First-principles data

## monoclinic Si₂GeN₄(010) surface (space group P2₁/m, monoclinic), t_film = 4.4 Å
DFT-PBEsol results
ionization potential: 5.9 eV